{"formula": "triclinic C18H15Cl3O2", "sg": "P-1", "xc": "r2SCAN+rVV10", "hole mass (along b) [m_e]": 1.4, "hole mass (at 15° from a) [m_e]": 16, "hole mass (at 13° from the normal to the ab plane) [m_e]": 20}
{"formula": "AuGaO2", "sg": "P63/mmc", "xc": "r2SCAN meta-GGA", "elastic constant (C11) [GPa]": 267, "elastic constant (C12) [GPa]": 106, "elastic constant (C13) [GPa]": 111, "elastic constant (C33) [GPa]": 467, "elastic constant (C44) [GPa]": 28.0}
{"formula": "rhombohedral Ca3Cu7Ag2", "sg": "R-3m", "xc": "r2SCAN meta-GGA", "nearest neighbours (Cu–Cu) [Å]": 2.56, "nearest neighbours (Cu–Ag) [Å]": 2.66, "nearest neighbours (Ca–Cu) [Å]": 2.98, "nearest neighbours (Ca–Ag) [Å]": 3.02}
{"formula": "Y2AgAu", "sg": "P4/mmm", "xc": "r2SCAN meta-GGA", "permittivity at 633 nm (ε1)": -4.3, "permittivity at 633 nm (ε2)": 5.8}
{"formula": "monoclinic dilithium cuprate (Li2CuO2)", "sg": "C2/m", "xc": "r2SCAN+U", "mean Bader charge (Li) [e]": 0.88, "mean Bader charge (Cu) [e]": 1.05, "mean Bader charge (O) [e]": -1.40}
{"formula": "ScRh6Sb4", "sg": "P-6m2", "xc": "r2SCAN meta-GGA", "mean interband ε2 from 800 to 2500 nm": 25}
{"formula": "hexagonal TiNbNi6", "sg": "P-6m2", "xc": "r2SCAN meta-GGA", "unscreened plasma energy of free electrons [eV]": 2.90, "least unscreened plasma energy over polarisations [eV]": 2.50, "lowest plasmon [eV]": 11.69, "sunlight absorbed by an opaque piece [%]": 38, "daylight through a 10 nm film [%]": 8, "width of hyperbolic range [eV]": 0.06}
{"formula": "orthorhombic BaSi6", "sg": "Cmcm", "xc": "r2SCAN meta-GGA", "interband ε2 (3 eV)": 30, "interband ε2 (5 eV)": 11}